Crystal  Space group  Functional  Density of states N(E) averaged over approximately EF ± 0.4 eV [states/eV per atom]  Spin polarization ratio near the Fermi energy [%]  G_VRH [GPa]  Hill-averaged Young's modulus [GPa]  Maximum zone-centre phonon frequency ω_max of the modelled cell [cm^-1]  Highest spin magnetic moment among all atomic sites [Bohr magnetons]
orthorhombic Zr2Ta2CoIrSi4  No. 21  PBEsol  0.832  -5.95  41.33  115.3  527.7  0.722